r²SCAN with HSE06 band edges + a hydrogenic model with r²SCAN's band mass run on ZnInGaO4 [R3m], interstitial As (remark: a lower state may be missing; the host's gap may be too narrow) finished: E(0/+) - E_VBM = 3.00 eV, E_CBM - E(0/+) = 0.03 eV